Computed values

* Cu4MnTe4 [I-42m]: DFT-r2SCAN formation energy from the elements -0.18 eV atom⁻¹
* Cs2AgGaF6 [R-3m]: HSE06+D3 formation energy from the elements -2.60 eV atom⁻¹